First-principles data

CuRa2KO4 (I4/mmm) / r2SCAN / net magnetization 0.00 μB per atom
Re4ZrHf (P-3m1) / r2SCAN / net magnetization 0.00 μB per atom
Fe2Zr5H12 (Cmmm) / r2SCAN / net magnetization 0.00 μB per atom
Ag5PtMn2B2 (Pmmn) / r2SCAN (remark: the magnetic order is undecided) / net magnetization 0.53 μB per atom
Rb2TlAlH6 (Fm-3m) / r2SCAN / net magnetization 0.00 μB per atom
Na3NiO4 (Pmn21) / r2SCAN / net magnetization 0.00 μB per atom
tetragonal spinel V2MnO4 (I4_1/amd) / r2SCAN+U+rVV10 / net magnetization 0.14 μB per atom; vs lab value: V2MnO4 (spinel, Fd-3m): saturation moment per atom = 0.3 μB (4.2 K)
WCrBr6 (P-31m) / r2SCAN+rVV10 / net magnetization 0.00 μB per atom
VNb2O6 (P4_2/mnm) / r2SCAN+rVV10 / net magnetization 0.00 μB per atom
AlHSiO4 (P2/m) / PBE / net magnetization 0.00 μB per atom
cadmium hafnate (R-3) / PBE / net magnetization 0.00 μB per atom
WCd2BaO6 (R3) / PBE0 / net magnetization 0.00 μB per atom